{"compound": "the reaction Al(CH3)* → Al* + CH3* on Al-terminated Al3Ta(110) precovered with 17.2 Al per nm²", "system": "1.4 nm² cell", "method": "rev-vdW-DF2", "remark": "the saddle has no imaginary mode on a rigid slab", "r(Al···C) of the scissile bond in the transition structure [Å]": 2.43, "Bader charge on the adsorbate in the transition state (net) [e]": -0.63, "E_ZPE(TS) − E_ZPE(IS) [eV]": -0.02}
{"compound": "reaction Al(C2H5)3* → Al(C2H5)2* + C2H5* on Al/Ni-terminated NiAl(110) precovered with 3.0 (EtCp) per nm²", "system": "surface cell area 1.64 nm²", "method": "rev-vdW-DF2", "r(Al···C) of the scissile bond in the transition structure [Å]": 2.36, "magnitude of the TS imaginary frequency with the slab atoms held fixed [1/cm]": 41, "Bader charge on the adsorbate in the transition state (net) [e]": 0.08, "E_ZPE(TS) − E_ZPE(IS) [eV]": 0.01}
{"compound": "reaction Al(C2H5)(dmap)* → Al(dmap)* + C2H5* on Al/Cu-terminated η2-CuAl(001) (axes b < c < a)", "system": "dmap: 1-dimethylamino-2-propoxide", "method": "rev-vdW-DF2", "r(Al···C) of the scissile bond in the transition structure [Å]": 3.92, "magnitude of the TS imaginary frequency with the slab atoms held fixed [1/cm]": 46, "Bader charge on the adsorbate in the transition state (net) [e]": -0.79, "E_ZPE(TS) − E_ZPE(IS) [eV]": -0.02}
{"compound": "reaction AlCpCl2* → AlCl2* + (Cp)* on Al-terminated D023-ZrAl3(110)", "method": "rev-vdW-DF2", "r(Al···C) of the scissile bond in the transition structure [Å]": 2.40, "magnitude of the TS imaginary frequency with the slab atoms held fixed [1/cm]": 32, "Bader charge on the adsorbate in the transition state (net) [e]": -1.41, "E_ZPE(TS) − E_ZPE(IS) [eV]": -0.04}
{"compound": "reaction Al(C2H5)2* → Al(C2H5)* + C2H5* on Al/Cu-terminated θ-CuAl2(101)", "method": "rev-vdW-DF2", "r(Al···C) of the scissile bond in the transition structure [Å]": 2.47, "magnitude of the TS imaginary frequency with the slab atoms held fixed [1/cm]": 73, "Bader charge on the adsorbate in the transition state (net) [e]": 0.04, "E_ZPE(TS) − E_ZPE(IS) [eV]": -0.02}
{"compound": "reaction Al(CH3)2Cl* → Al(CH3)Cl* + CH3* on Al/Sc-terminated Al3Sc(111) precovered with 2.5 (MeCp) per nm²", "system": "surface cell area 2.03 nm²", "method": "rev-vdW-DF2", "remark": "the surface itself rearranges; the layer rearranges into a higher form than its reference, and a lower one may exist; may include a further rebuilding of the surface", "r(Al···C) of the scissile bond in the transition structure [Å]": 2.40, "magnitude of the TS imaginary frequency with the slab atoms held fixed [1/cm]": 182, "Bader charge on the adsorbate in the transition state (net) [e]": -1.08, "E_ZPE(TS) − E_ZPE(IS) [eV]": -0.03}
{"compound": "Al(CH3)3Cl* dissociation into Al(CH3)2Cl* and CH3* on Ru(0001)", "method": "rev-vdW-DF2", "r(Al···C) of the scissile bond in the transition structure [Å]": 2.83, "magnitude of the TS imaginary frequency with the slab atoms held fixed [1/cm]": 98, "Bader charge on the adsorbate in the transition state (net) [e]": 0.03, "E_ZPE(TS) − E_ZPE(IS) [eV]": -0.01}
{"compound": "*Al(CH2CHCH2)I → *AlI + *CH2CHCH2 on the Al-terminated (10-11) facet of Ni2Al3", "method": "rev-vdW-DF2", "r(Al···C) of the scissile bond in the transition structure [Å]": 3.06, "magnitude of the TS imaginary frequency with the slab atoms held fixed [1/cm]": 31, "E_ZPE(TS) − E_ZPE(IS) [eV]": 0.01}